Calculated properties

Mg2Sc4Pd3Zn3 [Imm2] by PBEsol → volume per atom 17.2 Å^3/atom
Ba2La4SO7 [R3m], +3% biaxial strain in the (0001) plane by HSE06 → volume per atom 22.3 Å^3/atom
rhombohedral calcium cadmium selenide CaCdSe2 [R-3m, rhombohedral] by WC → hole eff. mass (directional harmonic avg.) 0.428 m0
BaSrCu [I4mm] by PBEsol → elastic stiffness constant C13 8.88 GPa, elastic stiffness constant C33 33.90 GPa, elastic stiffness constant C44 9.41 GPa, unscreened plasma energy averaged over polarisation directions 3.420 eV, intraband plasma frequency ω_p (E ∥ ab) 3.482 eV, Drude plasma energy ħω_p along the c axis 3.293 eV